Fe3Pt (I4/mmm): theory against experiment

Lattice constant c: calculated: PBEsol 14.84 Å | measured: 6.34 Å (tetragonal)
Lattice constant a: calculated: PBEsol 3.659 Å | measured: 5.73 Å (tetragonal)